First-principles data

formula & symmetry & system & method & remark & result \\
\hline
freestanding ZrO2 membrane with (110) faces and 4 cation layers, derived from the monoclinic P21/c polymorph & - & adsorbate-free & r2SCAN+rVV10 & not checked against measurements; the k-mesh can miss a band edge & ionisation energy (mean of both faces) 6.21 eV; electron affinity (mean of both faces) 1.97 eV; computed band gap (counting any surface states) 4.2 eV \\
amorphous HfO2 with 6.7 F per nm² & - & reaction BuSH → SBu* + H* (by S-H scission; BuSH = butanethiol), 1.19 nm² cell, gas at 10 Pa & transition-state theory on HSE06-D3(BJ)//r2SCAN+rVV10 & r2SCAN+rVV10 missed its lab check on sticking probabilities; includes a rearrangement of the surface; one patch of a glass that a learned potential made; the product can fall back, so it assumes a further step that takes 1 s; the slab has a lower form; with estimated vibrations & log10 of the net rate per site in s⁻¹, ignoring competing reactions (150 °C) -9.4; log10 of the net rate per site in s⁻¹, ignoring competing reactions (250 °C) -8.2; log10 of the net rate per site in s⁻¹, ignoring competing reactions (350 °C) -9.0; log10 of the net rate per site in s⁻¹, ignoring competing reactions (450 °C) -9.7 \\
In4AsP3 & P-43m & Zn at an interstitial site (Zn_i), alloy with an ordered atomic arrangement & HSE06 hybrid DFT & - & distance from the Zn atom to its nearest neighbour, P (charge +2) 2.50 Å \\
added chlorine atom in amorphous WN & - & ensemble average over cells, no zero-point contribution & RPBE on rescaled r2SCAN geometries & not checked against measurements; a most stable site has a host atom moved to another place, and a lower one may have been missed; the glass itself settled at a site, which makes this unsure; leaves out a cell with no converged saddle; for H in metallic glasses such barriers are mostly above the measured ones; a learned potential made the glass & activation energy of diffusion 4.19 eV \\